Simulation summary

compound; space group; case; functional; surface energy γ [J/m2]
BaRu2BP(100) slab; #107; 6.0-Å-thick slab; DFT-PBEsol; 1.87
B2 PtAl; Pm-3m; (110) surface, 6.5 Å film; MEAM (force field); 1.87
RbTl2F7; Cmmm; (100) surface, 3.4 Å film; hybrid DFT (HSE06); 0.34
Ti5CN4; I4/mmm; (110) surface, 8.4 Å film; DFT-PBEsol; 1.57